DFT results

Calculations on a free-standing (010) film of 2 cation layers cut from polar orthorhombic (Pca21) Hf0.5Zr0.5O2 (polar axis c, Hf and Zr in alternate planes, with 2 H2O taken up on each face per 27 Å² cell) with r2SCAN+rVV10 (remark: this method missed its lab check) yield a surface energy σ (mean of both faces, relative to the crystal and free H2O at 0 K) of -0.09 J/m^2.

Calculations on a free-standing (100) film of 5 cation layers cut from polar orthorhombic (Pca21) HfO2 (polar axis c, bare) with PBEsol on r2SCAN+rVV10 geometries (remark: not checked against measurements) yield a surface energy σ (mean of both faces) of 1.62 J/m^2, a total energy relative to the bulk m-phase (P21/c) of 570.9 meV per cation, a parent-crystal ΔE vs. bulk monoclinic (P21/c) of 60.0 meV per cation and an abs. face-to-face vacuum-level offset of 0.01 eV.

Calculations on a free-standing (001) slab of tetragonal (P42/nmc) ZrO2 with 6 cation layers (indexed with a = 3.6 Å, b = 3.6 Å, c = 5.2 Å, 1 × (O → NH) per 26 Å² on each surface) with HSE06 on r2SCAN+rVV10 geometries (remark: not checked against measurements) yield a surface energy σ (mean of both faces, relative to the crystal and free NH3 and H2O at 0 K) of 1.92 J/m^2, a total energy referenced to the monoclinic (P21/c) bulk crystal and isolated NH3 and H2O at T = 0 K of 612.4 meV per cation, a parent-crystal ΔE vs. bulk monoclinic (P21/c) of 95.3 meV per cation and a ΔE per O → NH substitution vs. the bare slab (NH3 in, H2O out, negative if favorable) of 1.049 eV.